## ThCr2Si2-type ScCo2Si2
DFT (r2SCAN) results
shear modulus: 106 GPa
Young's modulus: 263 GPa